GdNbRu2 (P4/mmm) by time-dependent r2SCAN → energy of the dominant peak in the electron energy-loss spectrum from time-dependent DFT 23.3 eV
Li2Si3Sm2 (Cmcm) by time-dependent LDA → energy of the dominant peak in the electron energy-loss spectrum from time-dependent DFT 15.1 eV